DFT results

We ran optB88-vdW//rev-vdW-DF2 on AlI2 adsorbed on Cu(111) (remark: the same calculation in rev-vdW-DF2 missed its lab check) and found that its E<sub>f</sub> [reference phases: Al(s), HI(g), H<sub>2</sub>(g)] is -3.50 eV. We ran B2GP-PLYP-D3(BJ)//ωB97X-D3(BJ) on the gas-phase dissociative ionization e⁻ + TaF5(py) → TaF4(py)⁺ + F + 2 e⁻ (py: pyridine) (remark: not checked against measurements) and found that its thermodynamic threshold energy at 0 K is 12.30 eV. We ran r²SCAN on C1 (CaF2-type) NiSi<sub>2</sub> with P substituted on Si sites at the Σ11 (113)[1-10] symmetric tilt grain boundary (segregation site: most open Si, boundary area per solute atom = 0.72 nm²) (remark: not checked against measurements) and found that its segregation energy E<sub>seg</sub> (zero: solute substituting in bulk NiSi<sub>2</sub>, negative: bound) is -0.69 eV. When an O-site vacancy near the SiO<sub>2</sub> (nitrided)/SiC (4H, polar faces) interface (0.6 Å into the amorphous SiO2 from interface 2, the C face, (000-1), of 4H-SiC against nitrided SiO2, at a site bonded to 1 C + 1 Si, Fermi level at the VBM of 4H-SiC, against O2 molecules) is calculated with HSE06 (remark: one site in one model; not checked against measurements), the ΔH<sub>f</sub> (q = 0) is 2.34 eV, the ΔH<sub>f</sub> (q = -1) is 7.53 eV and the ΔH<sub>f</sub> (q = -2) is 11.17 eV. We ran PBEsol on HSE06 geometries on Ga on the As site (Ga<sub>As</sub>) in zinc-blende gallium arsenide (charge +1, spin 3/2, about Td symmetry, nucleus: Ga with 4 As at 2.45 to 2.46 Å, 4.72 Å from the atom with the most spin, mean of 12 alike) (remark: the ground state is unsure) and found that its Voronoi spin population of the atom is 0.000 electrons. We ran HSE06 at r2SCAN's lattice on the H-Hf pair (H<sub>i</sub>–Hf<sub>Al</sub>) in alpha-alumina [R-3c] (C1 defect of charge -1, with weakly broken C3 symmetry) and found that its bond length r(H–Al) in the defect centre is 1.689 Å. When the etch step *RuF3 + *F → RuF4(g) (the Ru is an adatom, and takes F from the terrace) on Ru(0001) with 4.0 F per nm² on its terrace (1.01 nm² cell) is calculated with r2SCAN+rVV10 (remark: a structure isn't fully relaxed), the Ru-F separation at the saddle point (bond formed in the reaction) is 2.12 Å, the Ru–F separation at the saddle point (shortest of 3 bonds broken in the reaction) is 3.04 Å, the Ru–F separation at the saddle point (longest of 3 bonds broken in the reaction) is 4.63 Å and the lower bound on the imaginary frequency of the first-order saddle point is 90 cm⁻¹. When gaseous FeCl2(CO)3 (name: tricarbonyldichloroiron) is calculated with ωB97M-V without VV10//ωB97X-D3(BJ) (remark: a ground state's spin is unsure), the permanent electric dipole moment is 2.83 D. When an antiparallel bilayer of HfSe2 in AbC AcB stacking (sites lettered from the bottom, anions in capitals) is calculated with rev-vdW-DF2 with spin-orbit coupling (remark: not checked against measurements), the atom-averaged electrostatic potential of the upper layer minus that of the lower layer is 67.9 mV. We ran optB88-vdW//rev-vdW-DF2 on the reaction MoO2(acac)2(g) + 4/3 O3(g) → Mo(s) + 10 CO(g) + 7 H2(g) (acac: acetylacetonate) (remark: this method missed its lab check, putting depositions too far uphill) and found that its ΔE<sub>rxn</sub> (electronic) is 5.33 eV, its reaction free energy ΔG(T = 200 °C, p<sub>i</sub> = 1 bar for each gas) is -6.68 eV, its reaction free energy ΔG(T = 300 °C, p<sub>i</sub> = 1 bar for each gas) is -8.77 eV and its reaction free energy ΔG(T = 400 °C, p<sub>i</sub> = 1 bar for each gas) is -10.86 eV. When Si–O bond cleavage in the low-k organosilicate cluster model Si(CH<sub>3</sub>)(OH)<sub>2</sub>–OSiH<sub>3</sub> by OH⁻ with N(CH<sub>3</sub>)<sub>4</sub>⁺ in aqueous solution (explicit solvation by 3 extra waters, 1 molar etchant in preassociated form, associative channel) is calculated with ωB97M-V/C-PCM//B3LYP-D4 (remark: this method missed its lab check), the Gibbs free energy barrier at 25 °C (largest rise from the reactants or any preceding minimum) is 59.2 kJ mol⁻¹ and the log10 k (Eyring, per bond, k in s⁻¹, 25 °C, 1 M preassociated etchant) is 2.4. When the reaction Mo(CO)6 → Mo(CO)5* + CO at a full inhibitor layer of butyltrihydroxysilane (bound by Si(nBu)(OH)3 + NH2* → SiC4H11O3* + NH3; 3.4 per nm²) on amorphous Si<sub>3</sub>N<sub>4</sub> with surface densities of 4.3 NH<sub>2</sub> and 4.3 NH per nm² (10 Pa gas pressure, 1.16 nm² cell) is calculated with transition-state theory on ωB97M-V//r2SCAN+rVV10 (remark: not checked against measurements; from a constrained structure, not a true saddle; its edge-sharing tetrahedra may be unusually reactive; one patch of a glass that a learned potential made; the slab has a lower form; with estimated vibrations), the log10(k/s⁻¹) from the adsorbed state at 250 °C is -27.7. When bis(ethylcyclopentadienyl)ruthenium adsorbed on a full inhibitor layer of acetylacetone (enol) (bound by Hacac → C5H7O2* + ½ H2; 2.7 per nm²), less one molecule per cell, on bare Co(0001) (1.47 nm² cell) is calculated with transition-state theory on r2SCAN+rVV10 (remark: not checked against measurements; with estimated vibrations), the activation energy for molecular desorption from the Arrhenius equation at 250 °C is 0.90 eV, the log10 of the prefactor of molecular desorption in s⁻¹ at 250 °C is 18.2, the log10 k<sub>des</sub> (k<sub>des</sub> in s⁻¹) for desorption of the intact molecule at 150 °C is 7.5, the log10 k<sub>des</sub> (k<sub>des</sub> in s⁻¹) for desorption of the intact molecule at 250 °C is 9.6 and the log10 k<sub>des</sub> (k<sub>des</sub> in s⁻¹) for desorption of the intact molecule at 350 °C is 11.0. When the bond-breaking step SiH<sub>4</sub>* → SiH<sub>3</sub>* + H* on chlorine-precovered rhodium (111), 4.0 Cl nm⁻² (surface cell area 1.01 nm²) is calculated with r2SCAN+rVV10//rev-vdW-DF2 (remark: the same calculation in rev-vdW-DF2 missed its lab check on clean surfaces' barriers; an adsorbed state may be short-lived; it may split as it lands; no saddle was found on the path; the slab's lower magnetic state isn't used; further bonds break past the saddle), the forward barrier on the proposed reaction coordinate, measured from the adsorbed reactant is 0.09 eV. We ran optB88-vdW//r2SCAN+rVV10 on the reaction O-H* + MoO2Cl2 → O-MoO2Cl* + HCl at a full inhibitor layer of ethanol (bound by EtOH + OH* → C2H5O* + H2O; 5.9 per nm²) on a-HfO<sub>2</sub> with an OH site density of 6.7 sites/nm² (1.19 nm² supercell) (remark: not checked against measurements; a surface atom is drawn up, over an unknown barrier; one patch of a glass that a learned potential made; the separated products may be too high) and found that its reaction energy from the separated reactants to the separated products is 0.62 eV. We ran r²SCAN on the P-F pair (P<sub>Si</sub>–F<sub>O</sub>) in α-quartz silica [P3<sub>2</sub>21] (charge state 0) (remark: such values missed their lab check) and found that its O 1s binding energy shift relative to defect-free bulk in the initial-state approximation (single atom 1.5 Å from the defect centre) is 0.19 eV, its initial-state O 1s BE shift vs. pristine bulk (one atom at 1.7 Å from the defect center, lower-valued of 2 distinct environments there) is 0.10 eV, its initial-state O 1s core-level shift (CLS, binding-energy scale) from pristine bulk for one atom in the shell 1.7 Å from the defect center, higher in value of the shell's 2 site classes is 0.19 eV, its Si 2p binding energy shift relative to defect-free bulk in the initial-state approximation (single atom 2.9 Å from the defect centre) is 0.10 eV, its Si 2p binding energy shift relative to defect-free bulk in the initial-state approximation (single atom 3.1 Å from the defect centre) is 0.02 eV and its Si 2p binding energy shift relative to defect-free bulk in the initial-state approximation (single atom 3.2 Å from the defect centre) is 0.03 eV.